Task: estimate the r2SCAN meta-GGA result for a S dopant on a N site (SN) in rock-salt HfN (1/16 substitution) (remark: doubtful: it includes the strain energy of another functional's geometry).
Answer: substitution energy E_sub 3.18 eV

Task: estimate the DFT (PBE) result for a P dopant on a Se site (PSe) (site 2 of 4) in SSeW [P3m1, trigonal] (1/12 substitution) (remark: doubtful: it includes the strain energy of another functional's geometry).
Answer: substitution energy E_sub 1.20 eV

Q: What does DFT-LDA give for a La dopant on a Ba site (LaBa) in double perovskite Ba2CaIrO6 (1/6 substitution)?
A: The substitution energy E_sub is -1.81 eV.

Task: estimate the r2SCAN meta-GGA result for Hg substituting for In in Sr2Pd2In [P-1] (1 in 6).
Answer: substitution energy E_sub 0.33 eV